Calculated properties

Within r²SCAN, CoZn (P4/mmm) is found to have a volume of 12.1 Å³ per atom. Within r²SCAN, Ag16Cu7Rh(PO4)8 (P1) is found to have a volume of 12.8 Å³ per atom. Within r²SCAN, Fe3Pt2Al (P2/m) is found to have a volume of 13.5 Å³ per atom. CaZr20Nb6N27 (Fm-3m) was studied in PBEsol, where its volume equals 11.5 Å³ per atom. Hf2ZrSe6 (P-31m) was studied in r2SCAN+D4, where its volume equals 25.8 Å³ per atom. Mg3Ga10Sn3P16 (P-43n) was studied in r²SCAN, where its volume equals 21.9 Å³ per atom. Within r²SCAN, Mg2PtO4 (Cm) is found to have a volume of 11.1 Å³ per atom. Within r2SCAN+rVV10, KAlSi (P4/nmm) is found to have a volume of 24.4 Å³ per atom. Within r2SCAN+U+rVV10, Mn(H2PO3)(H2PO2) (Cc) is found to have a volume of 10.9 Å³ per atom. Tl2AlCl9 (C222_1) was studied in r²SCAN, where its volume equals 31.6 Å³ per atom. Cs2S8O25 (P-1) was studied in r2SCAN+rVV10, where its volume equals 15.7 Å³ per atom. Within r²SCAN, Ba4Pd4H (Pmm2) (spin-unpolarized) is found to have a volume of 27.9 Å³ per atom.